First-principles data

Si dangling bond (backed by two Si and one O) with added OH near the interface of HfO2/SiO2 on Si(001), 0.6 Å into the Si from interface 1, the upper (001) face of Si against SiO2 | HSE06 hybrid DFT (remark: one site in one model; the site was built around H, so may be tight; a lower structure may be missing; not checked against measurements) | binding energy (positive if bound) relative to a free OH radical (charge 0 before and after) 4.82 eV | binding energy (positive if bound) relative to a free OH radical (Fermi level at the VBM of Si) 4.42 eV | binding energy (positive if bound) relative to a free OH radical (Fermi level at mid-gap of Si) 4.82 eV | binding energy (positive if bound) relative to a free OH radical (Fermi level at the CBM of Si) 4.82 eV
a Si dangling bond (backed by one Ge, one O and one Si) with added OH near the interface of HfO2/SiO2 on Si0.75Ge0.25(001) strained to Si, 0.6 Å into the Si0.75Ge0.25 from interface 1, the upper (001) face of Si0.75Ge0.25 against SiO2 | HISS (remark: one site in one model; the site was built around H, so may be tight; a lower structure may be missing; not checked against measurements) | binding energy (positive if bound) relative to a free OH radical (charge 0 before and after) 4.92 eV | binding energy (positive if bound) relative to a free OH radical (Fermi level at the VBM of Si0.75Ge0.25) 4.58 eV | binding energy (positive if bound) relative to a free OH radical (Fermi level at mid-gap of Si0.75Ge0.25) 4.92 eV | binding energy (positive if bound) relative to a free OH radical (Fermi level at the CBM of Si0.75Ge0.25) 4.92 eV
Si dangling bond (backed by three O) with added OH near the interface of SiO2 on Si0.75Ge0.25(110) strained to Si, 4.3 Å into the amorphous SiO2 from interface 2 | HISS (remark: one site in one model; the site was built around H, so may be tight; a lower structure may be missing; not checked against measurements) | binding energy (positive if bound) relative to a free OH radical (charge 0 before and after) 6.08 eV | binding energy (positive if bound) relative to a free OH radical (Fermi level at the VBM of Si0.75Ge0.25) 5.30 eV | binding energy (positive if bound) relative to a free OH radical (Fermi level at mid-gap of Si0.75Ge0.25) 5.87 eV | binding energy (positive if bound) relative to a free OH radical (Fermi level at the CBM of Si0.75Ge0.25) 6.08 eV
As dangling bond (backed by one Al, one Ga and one In) with added OH near the interface of Al2O3 on As-terminated In0.5Ga0.5As(001), 0.8 Å into the In0.5Ga0.5As from interface 2, the lower As-terminated (001) face of In0.5Ga0.5As against Al2O3 | HISS (remark: one site in one model; the carrier is trapped on other atoms nearby; the site was built around H, so may be tight; a lower structure may be missing; the passivant also bonds to other atoms; a nearby site is lower; a lower state of another sort isn't counted; not checked against measurements) | binding energy (positive if bound) relative to a free OH radical (charge 0 before and after) 3.39 eV
a Ga dangling bond (backed by three N) with added OH near the interface of Al2O3 on Al0.25Ga0.75N(0001), 0.8 Å into the Al0.25Ga0.75N from interface 1, the Ga face, (0001), of Al0.25Ga0.75N against Al2O3 | HISS (remark: one site in one model; the site was built around H, so may be tight; a lower structure may be missing; the passivant also bonds to other atoms; not checked against measurements) | binding energy (positive if bound) relative to a free OH radical (charge 0 before and after) 4.52 eV | binding energy (positive if bound) relative to a free OH radical (Fermi level at the VBM of Al0.25Ga0.75N) 1.04 eV | binding energy (positive if bound) relative to a free OH radical (Fermi level at mid-gap of Al0.25Ga0.75N) 3.34 eV | binding energy (positive if bound) relative to a free OH radical (Fermi level at the CBM of Al0.25Ga0.75N) 3.92 eV
a Si dangling bond (backed by two N and one O) with added OH near the interface of Si4O5N2 on Si(001), 4.1 Å into the amorphous Si4O5N2 from interface 1 | r2SCAN meta-GGA (remark: one site in one model; the site was built around H, so may be tight; a lower structure may be missing; not checked against measurements) | binding energy (positive if bound) relative to a free OH radical (charge 0 before and after) 4.19 eV | binding energy (positive if bound) relative to a free OH radical (Fermi level at the VBM of Si) 4.19 eV | binding energy (positive if bound) relative to a free OH radical (Fermi level at mid-gap of Si) 4.19 eV | binding energy (positive if bound) relative to a free OH radical (Fermi level at the CBM of Si) 4.19 eV